[DFT-r2SCAN] ZnTe (space group F-43m), cleavage on the (111) plane, cut between atomic planes 2.65 Å apart, with Zn outermost on one side and Te on the other (remark: not checked against measurements): theoretical cohesive strength for rigid-block separation = 10.2 GPa, separation δ at maximum traction = 0.6 Å